Formula, Space group, Method, Result
SiAs2, C2/m, r²SCAN+rVV10, E_exf per unit area 18.4 meV/Å²; layer exfoliation energy (ΔE_exf) 77 meV/atom; monolayer ionization energy 5.48 eV; electron affinity of an isolated layer 4.14 eV
MnTeSe, P3m1, r²SCAN+rVV10, E_exf per unit area 24.5 meV/Å²; layer exfoliation energy (ΔE_exf) 99 meV/atom; monolayer density of states at the Fermi level 0.33 per eV per atom; work function difference ΔΦ between the two faces of the monolayer 0.72 eV; net moment μ_net of the free-standing layer 3.08 μB per formula unit
KInGe2Cl8, P-1, r²SCAN+rVV10, E_exf per unit area 15.0 meV/Å²; layer exfoliation energy (ΔE_exf) 58 meV/atom; monolayer ionization energy 7.15 eV; electron affinity of an isolated layer 3.46 eV
AgIBr4, C2/c, r²SCAN+rVV10, E_exf per unit area 11.4 meV/Å²; layer exfoliation energy (ΔE_exf) 50 meV/atom; exfoliation energy from a more stable stacking 13.5 meV/Å²
BaSr2Al2, Cmc21, r²SCAN+rVV10, E_exf per unit area 50.6 meV/Å²; layer exfoliation energy (ΔE_exf) 157 meV/atom; monolayer density of states at the Fermi level 1.00 per eV per atom; work function of the layer 2.94 eV; layer thickness z_max − z_min from atomic coordinates 10.00 Å
Cu2NbSe4, P-42m, r²SCAN+rVV10, E_exf per unit area 19.4 meV/Å²; layer exfoliation energy (ΔE_exf) 90 meV/atom; monolayer density of states at the Fermi level 0.43 per eV per atom; work function of the layer 5.76 eV
Sr2IrZn, R3m, r²SCAN+rVV10, E_exf per unit area 36.2 meV/Å²; layer exfoliation energy (ΔE_exf) 146 meV/atom; monolayer density of states at the Fermi level 0.72 per eV per atom; work function of the layer 3.02 eV; layer thickness z_max − z_min from atomic coordinates 3.85 Å
Sn3Te4, R-3m, r²SCAN+rVV10, E_exf per unit area 21.5 meV/Å²; layer exfoliation energy (ΔE_exf) 48 meV/atom; monolayer density of states at the Fermi level 0.40 per eV per atom; work function of the layer 4.97 eV; layer thickness z_max − z_min from atomic coordinates 10.99 Å